| formula | system | functional | remark | coadsorption energy E_coads of both reactant molecules (negative = bound) [eV] | ΔE (separated reactants → separated products) [eV] | reaction energy ΔE at the most favourable site found (isolated reactants to isolated products) [eV] | reaction energy from separated reactants to adsorbed products [eV] | energy change on desorption of both gaseous product molecules [eV] |
|---|---|---|---|---|---|---|---|---|
| hydroxylated α-cristobalite SiO2(101) (4.9 OH/nm², single silanols) | etch step (*O)TiF3 + HF(g) + H2O(g) → *OH + H2O(g) + TiF4(g) (HF breaking the last Ti-O back bond, with H2O as the proton's relay; once the site has reacted with 2 HF; Ti in place of the reacting Si atom; the site also has a dative bond to *OH), 1.63 nm² surface cell | HSE06-D3(BJ)//r²SCAN+rVV10 | not checked against measurements | -1.18 | 0.36 | 0.28 | -1.43 | 1.79 |